Calculated properties

Within B2GP-PLYP-D3(BJ)//ωB97X-D3(BJ), the gas-phase dissociative ionization e⁻ + GaMe2F → GaMe2⁺ + F + 2 e⁻ (remark: not checked against measurements) is found to have an E_th (thermochemical, 0 K) of 11.71 eV.
Sn at the Σ13 (510)[001] symmetric tilt grain boundary in bcc Mo (substitutional at a Mo site 1.6 Å from the GB plane, one solute per 0.76 nm²) was studied in r²SCAN (remark: this method missed its lab check), where its solute binding energy relative to a substitutional site in bulk Mo, negative if bound equals -0.33 eV.
The reaction Si-N + H2 → Si-H + H-N of one molecule with one Si-N bond in hydrogenated amorphous silicon carbonitride (SiCN:H) with 39% H (modelled as Si36N22C28H54) (at one 1.77 Å bond picked for a low product, with the attacked Si bonded to 1 H, 1 N and 2 C, and the leaving N to 1 H and 2 Si at angles of 114° and 121° to the bond) was studied in transition-state theory on r²SCAN+rVV10 (remark: not checked against measurements; the glass is a bond-switching model; may be several orders of magnitude too high; no tunnelling or back reaction), where its log10(k/s⁻¹) at 25 °C, with the molecule already next to the bond equals -28.9 and its log10 of the number of reactions per bond per second at 25 °C when equilibrated with the gas at 1 bar equals -30.9.
Within r²SCAN+rVV10, dichlorobis(cyclopentadienyl)hafnium adsorbed on amorphous Si3N4 with 4.3 NH2 and 4.3 NH per nm² (1.16 nm² cell) (remark: one patch of a glass that a learned potential made; the reference surface relaxed to a lower form; the slab has a lower form) is found to have a shortest C–H distance between the molecule and the surface (C in the molecule, H in the surface) of 2.35 Å and an adsorbate net charge from Bader analysis of -0.03 e.
Tungsten diffusing by the vacancy mechanism in NbC (columbium carbide) [Fm3̄m] (Nb-site substitutional–vacancy pair, vacancy also on the Nb site) was studied in optB86b-vdW on r²SCAN geometries (remark: not checked against measurements; activation energies built on it missed their lab check), where its barrier to long-range 3D migration equals 4.86 eV and its maximum saddle-point energy of the dopant-moving jumps, with the lowest dopant–vacancy pair as zero equals 4.74 eV.
an extra Mo atom in amorphous Al2O3 (charge +2, Fermi level at mid-gap, mean over cells' lowest sites) was studied in HSE06 on r²SCAN geometries (remark: not checked against measurements; a learned potential made the glass; the glass settled further in some cells), where its solution energy with a gas-phase Mo atom as reference equals -3.30 eV.
Ta (elemental tantalum) [Im3̄m] (stretched along [111] with all other stress components relaxed to a constant 4 GPa hydrostatic pressure, stress and strain in excess of their hydrostatic values) was studied in r²SCAN (remark: not checked against measurements; the structure may change to another form before the highest stress; in r2SCAN an instability sets in before the peak), where its theoretical tensile strength, taken at the first true-stress peak equals 32.7 GPa and its engineering strain at the peak of the tensile stress–strain curve equals 37.5 %.
Within HSE06 ΔSCF on r²SCAN+rVV10 geometries, a surface O atom (bonded to Si, and to Xe of the adsorbate; 0.8 Å below the adsorbate-free surface's top heavy atom) beside reacted XeF2 (split into FXe (on O) and F (on Si)) on dehydrated amorphous SiO₂ surface exposing strained silicon atoms and bearing 1.4 free OH groups per square nanometer (surface coverage 0.69 nm⁻²) (remark: its lab check passed, but had no case like this; one small patch, and a learned potential made the glass; the surface is metastable, as it has a lower form; other products may be lower) is found to have an O 1s BE (vs. E_vac of the adsorbate-free surface, one-point calibration to experiment) of 537.41 eV and a binding energy offset of the oxygen 1s photoemission peak from the substrate's own peak of -0.75 eV.
the reaction CH3CH2CH2CH2* → CH3CH2CH2CH* + H* on Al-terminated θ-CuAl2(001) was studied in harmonic transition-state theory on RPBE//rev-vdW-DF2, where its log10 of the rate constant of the forward reaction in s⁻¹ at 200 °C equals -1.9, its log10 of the rate constant of the forward reaction in s⁻¹ at 300 °C equals 0.8, its log10 of the rate constant of the forward reaction in s⁻¹ at 400 °C equals 2.6 and its log10 of the reverse rate constant in s⁻¹ at 300 °C, per site at unit coverages equals 0.8.
Ru(tmm)(CO)3 adsorbed on Ru(0001) precovered with 1.9 tmm per nm² (1.59 nm² cell, tmm: trimethylenemethane) was studied in rev-vdW-DF2, where its shortest bond between an Ru atom of the adsorbate and an Ru atom of the surface equals 2.67 Å, its shortest adsorbate-to-substrate C–Ru bond distance equals 2.01 Å, its shortest adsorbate-to-substrate O–Ru bond distance equals 2.21 Å, its largest Ru-C bond length inside the adsorbate equals 2.31 Å, its longest intra-adsorbate C-C bond length equals 1.49 Å and its intra-adsorbate C–H bond length equals 1.14 Å.
NO on CsCl-structured RuSi(110), mixed Ru/Si termination was studied in detailed balance with unit sticking on RPBE//rev-vdW-DF2 (remark: the same calculation in rev-vdW-DF2 missed its lab check on binding energies), where its log10 k_des(200 °C) in s⁻¹ equals 0.1, its log10 k_des(300 °C) in s⁻¹ equals 2.9 and its log10 k_des(400 °C) in s⁻¹ equals 4.8.
Within PBEsol, tetragonal P42/nmc HfO₂ co-doped with Y on 12.5% of cation sites and F on 6.25% of anion sites (fully relaxed Hf₂₈Y₄O₆₀F₄ supercell, one special quasi-random structure) (remark: the same calculation in r2SCAN+rVV10 missed its lab check; the tetragonal cell is distorted, and is tetragonal only on average) is found to have an energy above the polar orthorhombic phase (Pca2_1) of 32.1 meV per formula unit.
Within HSE06 ΔSCF on r²SCAN+rVV10 geometries, an N atom (in C9H24HfN3; bonded to 2 C and Hf) of the adsorbed product of the step O-H* + Hf(NEtMe)4 → O-Hf(NEtMe)3* + HNEtMe on OH-terminated m-HfO₂(1̄11) (terminal OH: 2.3 nm⁻², bridging OH: 2.3 nm⁻²) (surface coverage 0.76 nm⁻²) (remark: not checked against measurements; the product may have lower forms) is found to have a N 1s BE shift with respect to N attached to 2 C and one Hf in gas-phase tetrakis(ethylmethylamino)hafnium of -0.21 eV.
WCl₃/t-WSi₂(112) (Si-terminated) was studied in detailed balance with unit sticking on RPBE//rev-vdW-DF2 (remark: the same calculation in rev-vdW-DF2 missed its lab check on binding energies), where its log10 k_des(200 °C) in s⁻¹ equals -22.4, its log10 k_des(300 °C) in s⁻¹ equals -15.4 and its log10 k_des(400 °C) in s⁻¹ equals -10.5.
Interstitial nitrogen in zinc blende gallium monoarsenide [F4̄3m] (in the lowest-energy configuration along its migration path) was studied in PBEsol (remark: the same calculation in r2SCAN missed its lab check), where its Ω_rel at q = 0 equals 10.7 Å³.
cyclo[CH(SiI)CHCHCHCH]* → Cp(ads) + SiI* on the Si-terminated (111) surface of NiSi₂ was studied in rev-vdW-DF2 (remark: this method missed its lab check), where its E_TS − E_IS, with the adsorbed reactant as initial state equals 0.46 eV.